{"compound": "CaInVF6", "space_group": "P312", "system": "uniaxial strain ∥ [0001]: +2%", "method": "BLYP", "magnetic moment [μB/atom]": 0.22}
{"compound": "TaCoPt2Al4", "space_group": "P4/mmm", "system": "keeping the TaCoNi2Al4 lattice", "method": "PBEsol", "magnetic moment [μB/atom]": 0.04}
{"compound": "BaMn2Sn2", "space_group": "I4/mmm", "method": "PBEsol", "magnetic moment [μB/atom]": 0.00}
{"compound": "CuGeF4", "space_group": "C2/c", "method": "HLE16", "magnetic moment [μB/atom]": 0.17}